GW (G₀W₀@HSE06) predicts that Cs2BeO2 (space group I4/mmm) has a computed electronic band gap of 5.3 eV.
HISS+SOC gives In8P4As3Sb (space group P3m1) (remark: doubtful: the gap is so narrow that the bands may be crossed or inverted) a computed electronic band gap of 0.1 eV.
DD-r2SCANH predicts that AgCa2O6I (space group R3) (+4.5% axial strain in the [1-100] direction) has a computed electronic band gap of 3.9 eV.
r2SCAN+rVV10 predicts that Hg2Pb2SeTe3 (space group R-3m) (cell parameters taken from Pb2Sn2SeTe3) has a computed electronic band gap of 0.0 eV.
GW (G₀W₀@HSE06) gives RbBa2TaO5 (space group Immm) (+1.6% biaxial strain in the (010) plane) a computed electronic band gap of 4.9 eV.
TASK predicts that GaAl3BSb5 (space group R3m) has a computed electronic band gap of 0.0 eV.
LDA gives Cu2GeS2Se (space group Imm2) a computed electronic band gap of 0.0 eV.
r2SCAN gives Mg2STe (space group I-42d) (pressure: 3 GPa) a computed electronic band gap of 3.2 eV.
PBEsol gives In2IrSr (space group Cmcm) a computed electronic band gap of 0.0 eV.
HISS gives CuAl6Si2 (space group P-62m) a computed electronic band gap of 0.0 eV.
HSE06 predicts that SnSi7 (space group R3m) (-3% (0001) biaxial strain) has a computed electronic band gap of 0.0 eV.
r2SCAN predicts that Ni2Sc2Ge (space group Immm) (+1% (010) biaxial strain) has a computed electronic band gap of 0.0 eV.
LAK gives ZnMg2HgSeTe3 (space group Amm2) a computed electronic band gap of 1.1 eV.
LDA gives ZnBe3SeTe3 (space group Pm) (+1% (100) biaxial strain) a computed electronic band gap of 1.4 eV.
PBEsol predicts that Al7GaN8 (space group Cmmm) (+1% (001) biaxial strain) has a computed electronic band gap of 3.1 eV.
HSEsol predicts that Ca2BaS3 (space group Immm) has a computed electronic band gap of 2.8 eV.
HSE06 gives ZnSrAsH (space group P3m1) a computed electronic band gap of 2.1 eV.
r2SCAN+rVV10 predicts that Sn3STe2 (space group C2/m) (cell parameters taken from Ge3STe2) has a computed electronic band gap of 0.0 eV.
r2SCAN gives HgBa4 (space group I4/m) (cell parameters taken from Ba4Zn) a computed electronic band gap of 0.0 eV.
PBEsol predicts that ZnCdSeTe (space group Pmm2) (+1% (001) biaxial strain) has a computed electronic band gap of 0.5 eV.
HSEsol gives PtCu2Al (space group P2/m) a computed electronic band gap of 0.0 eV.
WC gives YFe2Ga2C (space group P4/mmm) (-3% biaxial strain in the (001) plane) a computed electronic band gap of 0.0 eV.
HSE06 predicts that Mo5Nb (space group P2/m) has a computed electronic band gap of 0.0 eV.
HSE06 gives HfTaSi2C4 (space group P3m1) a computed electronic band gap of 0.0 eV.